Simulation summary

We ran DFT-HSE06 on TaAu5 in Amm2 and found that its average DOS within approximately ±0.4 eV of the Fermi level is 0.404 states/eV per atom.
When the neutral V_W defect (next to 2 Ge and 8 Si) in W2Mo2GeSi7 in Cm (36-atom cell) is calculated with DFT-PBEsol, the average DOS within approximately ±0.4 eV of the Fermi level is 0.135 states/eV per atom.
When Nb2Mn3Pt in R-3m is calculated with DFT-HSE06, the average DOS within approximately ±0.4 eV of the Fermi level is 0.635 states/eV per atom.
When the Ir_Co defect (10-fold site) in Co2Ni2GeSi3 in Pm (1 in 8) is calculated with DFT-HSE06, the average DOS within approximately ±0.4 eV of the Fermi level is 0.186 states/eV per atom.
We ran DFT-r2SCAN on the Si_Ge defect in Zr4AuGe in P4/mcc (1 in 4) and found that its average DOS within approximately ±0.4 eV of the Fermi level is 0.896 states/eV per atom.
When Co7Ni5 in Pmm2 is calculated with DFT-HSE06 (remark: doubtful: the cells may be in different spin or electronic states, so their differences needn't come from the stated change), the average DOS within approximately ±0.4 eV of the Fermi level is 0.340 states/eV per atom, the spin polarization ratio near the Fermi energy is -31.83 % and the max. atomic spin moment ms is 2.083 Bohr magnetons.
When the Sn_Hf defect in B1 HfC (1 in 16) is calculated with DFT-HSE06, the average DOS within approximately ±0.4 eV of the Fermi level is 0.101 states/eV per atom.
When the C_B defect (site 3 of 3) in Ti2B3 in C2/c (1 in 30) is calculated with DFT-PBEsol, the average DOS within approximately ±0.4 eV of the Fermi level is 0.327 states/eV per atom.
When the neutral Si_Co defect in CoPdSi4 in R-3m (24-atom cell) is calculated with DFT-HSE06, the average DOS within approximately ±0.4 eV of the Fermi level is 0.218 states/eV per atom.
We ran DFT-r2SCAN on the Cu_Pt defect in La3Pt2Zn4 in C2/m (1 in 6) and found that its average DOS within approximately ±0.4 eV of the Fermi level is 0.727 states/eV per atom.
When the Hf_Zr defect (site 1 of 3) in Zr5TiN6 in C2/m (1 in 15) is calculated with DFT-r2SCAN, the average DOS within approximately ±0.4 eV of the Fermi level is 0.372 states/eV per atom.
When Pt4Ni4Ge5Si3 in Cm is calculated with AM05, the average DOS within approximately ±0.4 eV of the Fermi level is 0.327 states/eV per atom.